Calculated properties

[DFT (PBEsol)] NbMnGa (I4mm) (remark: doubtful): magnetization M = 0.1 μB/atom
[DFT-LDA] LiMnBi (P4/nmm), constrained to the LiMnSb lattice: magnetization M = 1.2 μB/atom
[r2SCAN meta-GGA] CaGdSeS (P4mm) (remark: not the ground state): magnetization M = 1.8 μB/atom
[DFT (PBEsol)] TiAlCu3 (R3m), R3m order with 57% unlike pairs: magnetization M = 0.0 μB/atom
[HSE06 hybrid DFT] Ca3MgFe2O9 (P-3m1): magnetization M = 0.0 μB/atom
[DFT (PBEsol)] Fe5Pt4Ni (Pmmm): magnetization M = 1.6 μB/atom
[r²SCAN+rVV10] MnAu3Al (P2_1/m): magnetization M = 0.8 μB/atom
[HSE06 hybrid DFT] Fe5Ni6Al (Immm), +0.75% uniaxial strain along [001]: magnetization M = 1.6 μB/atom
[rMS-RPBEl] CoRhAu (P4/nmm): magnetization M = 0.8 μB/atom
[WC] BaSrLaFeO6 (F-43m) (remark: not the ground state): magnetization M = 0.3 μB/atom
[DFT-LDA] FeWO4Cl (Pmmn), 90° spin spiral: magnetization M = 0.0 μB/atom
[HSE06 hybrid DFT] Li2PbMnCl6 (P-1), 120° spin spiral: magnetization M = 0.0 μB/atom
[r2SCAN meta-GGA] Co5PdFe2 (R3m): magnetization M = 1.9 μB/atom
[HSE06 hybrid DFT] InSnCrCl6 (P3): magnetization M = 0.3 μB/atom
[DFT (PBEsol)] CoZr4N5 (I4/m), FM spin arrangement: magnetization M = 0.2 μB/atom
[vdW-DF2] Ti2RuNi2Pt5 (P4/mmm): magnetization M = 0.1 μB/atom